crystal, symmetry, system, method, remark, result
monoclinic In₅GaN₆, Cm, "neutral indium-site vacancy (V_{In}) (site 3 of 5), calculated in a cell of 36 atoms", LDA, -, total spin magnetic moment of the cell 2.991 Bohr magnetons; max. atomic spin moment m_s 0.768 Bohr magnetons
tetragonal Tl₂SeI₄, I4/mmm, "neutral thallium-site vacancy (V_{Tl}), calculated in a cell of 28 atoms", r²SCAN, -, total spin magnetic moment of the cell 0.928 Bohr magnetons; max. atomic spin moment m_s 0.087 Bohr magnetons
monoclinic CaHOAt, C2/m, "tellurium on the astatine site (Te_{At}), 1-in-8 replacement", HSE06, doubtful, total spin magnetic moment of the cell 0.000 Bohr magnetons; max. atomic spin moment m_s 0.000 Bohr magnetons
rhombohedral LaGaO3, R-3c, "P substituting for O, 4.17% P", r²SCAN, -, total spin magnetic moment of the cell 1 Bohr magnetons; max. atomic spin moment m_s 0.356 Bohr magnetons
triclinic La₂W₂O₉, P1̄, "barium on the tungsten site (Ba_{W}) (5-fold site), 1-in-4 replacement", r2SCAN+D3(BJ), -, total spin magnetic moment of the cell 4 Bohr magnetons; max. atomic spin moment m_s 0.859 Bohr magnetons
Mg2SiO4, Fd-3m, "Co substituting for Mg, 1 in 16", TASK, -, total spin magnetic moment of the cell 3.004 Bohr magnetons; max. atomic spin moment m_s 2.662 Bohr magnetons
MnPt3O6, Cmmm, "neutral Pt vacancy (6-fold site), 30-atom cell", LDA, "not the ground state; doubtful: the moment doesn't fit the electron count, so bands are partly filled on this k-mesh", total spin magnetic moment of the cell 11.14 Bohr magnetons; max. atomic spin moment m_s 3.835 Bohr magnetons
trigonal Pb₃Zr₂TiO₉, P3m1, "neutral interstitial lithium (Liᵢ), calculated in a cell of 30 atoms", r2SCAN+rVV10, -, total spin magnetic moment of the cell 1 Bohr magnetons; max. atomic spin moment m_s 0.406 Bohr magnetons
ε-Fe, -, "substitutional iridium (Ir_{Fe}), 1-in-36 replacement", optPBE-vdW, "doubtful: the cells may be in different spin or electronic states, so their differences needn't come from the stated change", total spin magnetic moment of the cell 0.021 Bohr magnetons
delafossite ScCuO₂, R3̄m, "chromium on the scandium site (Cr_{Sc}), 1-in-7 replacement", r2SCAN+rVV10, -, total spin magnetic moment of the cell 3 Bohr magnetons; max. atomic spin moment m_s 2.592 Bohr magnetons
monoclinic MgHfTi₂O₇, C2, "neutral interstitial lithium (Liᵢ), calculated in a cell of 33 atoms", r2SCAN+rVV10, -, total spin magnetic moment of the cell 1 Bohr magnetons; max. atomic spin moment m_s 0.337 Bohr magnetons
Na2PbI4, Cmmm, "Ag substituting for Pb, 1 in 4", r2SCAN+rVV10, -, total spin magnetic moment of the cell 1 Bohr magnetons; max. atomic spin moment m_s 0.195 Bohr magnetons